Computed values

[RPBE] Mg diffusion along the coincidence interface of Cu(111) with N-terminated wurtzite AlN(000-1), domain-matched at 13:9 surface unit cells, 13.9° twist, AlN carrying strains of -2.2% and -2.2% (remark: the same calculation in r2SCAN missed its lab check; an idealized interface; the cell's two interfaces act on each other across the thin layer): activation energy for migration of the Mg–vacancy pair on Cu sites along [-101] = 1.69 eV, activation energy for migration of the Mg–vacancy pair on Cu sites along [1-21] = 1.69 eV, energy barrier for Mg interstitial or interstitialcy migration along [-101] = 1.07 eV, energy barrier for Mg interstitial or interstitialcy migration along [1-21] = 1.07 eV